## the aqueous cleavage of the Si-Si bond of Si(OH)3-Si(SiH3)(GeH3)2 (a cluster model of SiGe) by F⁻, 3 further explicit waters, etchant at 1 mol/L, associative path
ωB97M-V/C-PCM//B3LYP-D4 results
remark: this method missed its lab check
G(reactant complex) − G(separated reactants) at 25 °C: 4.8 kJ/mol
Gibbs free energy of the first transition state (Si-F bond formation) relative to the separated reactants at 25 °C: 42.1 kJ/mol
free energy of intermediate 1 (adduct) at 25 °C with respect to the separated reactants: 22.7 kJ/mol
free energy of the second transition state (Si–Si bond breaking) with respect to the isolated reactants at 25 °C: 24.1 kJ/mol
Gibbs free energy of the second intermediate (bond cleaved, new group on the central atom) relative to the separated reactants at 25 °C: -18.6 kJ/mol
Gibbs free energy of TS3 (H transfer) relative to the separated reactants at 25 °C: 9.6 kJ/mol

## diffusion of the interstitial C along the (103)[010] symmetric tilt grain boundary in C11b WSi2
PBEsol results
remark: not checked against measurements
point-defect segregation energy from bulk WSi2 (negative if exothermic): -2.63 eV

## (0001) face of bare ruthenium, ordered monolayer of the thiol C18H38S (R-SH → RS* + ½ H2, R = octadecyl), 3.97 molecules per nm², 1 per cell
r2SCAN+rVV10 on rev-vdW-DF2 geometries results
remark: not checked against measurements
SAM formation energy per molecule vs the unfunctionalized surface and gas-phase precursor (negative if exothermic): -3.82 eV
work function of the unfunctionalized surface: 5.16 eV

## V2AlC (P63/mmc), O trapped at a vacancy of V, O next to 3 Al and 1 V
r2SCAN+rVV10 on rescaled r2SCAN geometries results
remark: not checked against measurements
ZPE-uncorrected E_bind(O_i–vacancy) with attraction taken as positive: 0.38 eV
vacancy trap binding energy for the oxygen interstitial (attraction positive, r2SCAN ZPVE included): 0.38 eV